crystal & system & theory & shortest adsorbate–surface Ga–Pd distance [Å] \\
\hline
Ga(CH3)3 on bare Pd(111) & coverage 0.95 per nm², reacted: split into GaCH3 (on Pd) and 2 × CH3 (on Pd), 2 Ga-C bonds opened & rev-vdW-DF2 & 2.42 \\